Computed values

Compound & Case & Method & Remark & Result \\
\hline
anatase TiO2 with 1 Sc for Ti and 1 interstitial H in 16 formula units & lowest arrangement found, stress-free, space group Pm & HSE06 on r2SCAN+rVV10 geometries & not checked against measurements & calculated band-gap energy 3.74 eV \\
AlMe3 adsorbed on β-Si3N4(0001) with 6.0 F and 6.0 NH per nm² & molecular adsorption, coverage 0.67 nm⁻² & rev-vdW-DF2//r2SCAN+rVV10 & not checked against measurements; at best metastable, as a reacted form is lower in r2SCAN+rVV10 & adsorption energy with respect to half a free trimethylaluminium dimer -0.15 eV \\
zinc-blende BN & point defect Co(B), ground-state structure at each charge state q & DD-r2SCAN & not checked against measurements & relaxation volume at charge +1, Fermi level at the top of the valence band 7.6 Å^3; relaxation volume for q = +1, EF at the CBM 8.2 Å^3; min. slope of formation energy vs. (001) biaxial tensile strain across orientational variants of the defect, q = +1, EF = VBM -357 meV/%; largest (most positive) strain derivative of the formation energy among defect orientations, (001) biaxial tension, charge state +1, Fermi level at the valence band maximum -279 meV/%; strain derivative of the defect formation energy for uniaxial stress along [110] (tensile strain positive), charge state +1, EF at the VBM, minimum over defect orientations -239 meV/%; upper limit over orientations of the formation energy vs. tensile strain slope, uniaxial stress along [110], charge +1, Fermi energy at the valence band edge -122 meV/% \\
amorphous In-Ga-Zn oxide (In:Ga:Zn = 10:1:1) & In atom (bonded to 6 O; 3.60 Å from the defect) at an O vacancy holding one H (charge +1; as H on metal; the missing O was bonded to 3 In; nearest metals In at 1.9 Å, In at 2.2 Å, In at 2.8 Å, In at 3.3 Å and In at 3.6 Å) & HSE06 on r2SCAN geometries & such values missed their lab check, which had only other elements; a learned potential made the glass & QCC C_Q for In-115 219 MHz \\
sixth transition state in the aqueous cleavage of the Si-N bond of Si(NH2)2F-NHSiH3 (a cluster model of silicon nitride) by water (helped by HF) & 3 further explicit waters, etchant at 1 mol/L, associative path; at this point: 2 H transfers & B3LYP-D4/C-PCM & - & Si–N distance to the leaving group 1.871 Å; imaginary-mode frequency νi (magnitude) 710 1/cm \\
N_O defect in a-In-Ga-O (In/Ga = 1/5) & O site originally coordinated by two Ga at 1.87 and 1.94 Å and one In at 2.16 Å & HISS & a learned potential made the glass; not checked against measurements, and a related check on crystals missed; a single hole may be bound too weakly; one site in one model; includes a lasting rearrangement of the glass & effective electron–electron correlation energy U -0.42 eV \\
gaseous PH(OH) & name: hydrido(hydroxo)phosphorus & ωB97M-V//ωB97X-D3(BJ) & not checked against measurements & ionization energy without geometry relaxation 8.36 eV; adiabatic ionisation potential (AIP) 8.20 eV; vertical first electron affinity 0.39 eV; adiabatic electron affinity 0.73 eV; vertical detachment energy of the anion 1.03 eV \\
OH-terminated α-cristobalite SiO2(101), 4.9 single SiOH/nm² & reaction O-Hf(MeCp)2(OMe)* + O3 → O-Hf(MeCp)(OMe)(MeCpO3)* (oxidant's insertion; following O-H* + Hf(MeCp)2Me(OMe) → O-Hf(MeCp)2(OMe)* + CH4; the grafted Hf is bonded to one O of the surface), 1.63 nm² surface cell & r2SCAN+rVV10 & - & zero-point correction to the activation barrier (from an intermediate) 0.00 eV; ΔZPE of the transition state relative to the separated reactants 0.05 eV; ZPE correction to the adsorption energy of the unreacted adsorbed state 0.04 eV; change in zero-point energy from the separated reactants to the product 0.11 eV \\